We ran DFT-PBEsol on cubic ZnCdIn4O8 (space group F-43m, no. 216) and found that its linear birefringence (e-ray index minus o-ray index) is 0.000.
We ran DFT-PBEsol on cubic Li4Zn4As3P (space group P-43m, no. 215) and found that its linear birefringence (e-ray index minus o-ray index) is 0.000.